Computed values

formula, symmetry, system, functional, net magnetization [Bohr magnetons per atom]
HfNbV2N4 (hafnium niobium vanadium nitride), #123, -, HSE06, 0.46
Co3Pt3Cu intermetallic, #8, [001]–[010] shear strain: +2.25%, PBEsol, 0.91